Ti5Mn4 (P-3m1, No. 164) by DFT (r2SCAN) -> spectral position of the reflectivity minimum 580 nm, dip reflectivity R_dip 45 %
La2PdTe (Cmcm) by r2SCAN+rVV10 -> spectral position of the reflectivity minimum 430 nm, dip reflectivity R_dip 30 %
ScHfPd4 (C2/m, No. 12) by DFT (r2SCAN) -> spectral position of the reflectivity minimum 480 nm, dip reflectivity R_dip 35 %
BaAuGa (P213, No. 198) by DFT (r2SCAN) -> spectral position of the reflectivity minimum 400 nm, dip reflectivity R_dip 45 %
Y3PdAu2In3 (P-62m, No. 189) by DFT (r2SCAN) -> spectral position of the reflectivity minimum 430 nm, dip reflectivity R_dip 42 %
Sr2AuGe2 (C2/m, No. 12) by DFT (r2SCAN) -> spectral position of the reflectivity minimum 610 nm, dip reflectivity R_dip 38 %
CaPd7Te2 (I4/mmm, No. 139) by DFT (r2SCAN) -> spectral position of the reflectivity minimum 610 nm, dip reflectivity R_dip 50 %
CaPd4As3 (P4/mmm, No. 123) by DFT (r2SCAN) -> spectral position of the reflectivity minimum 460 nm, dip reflectivity R_dip 37 %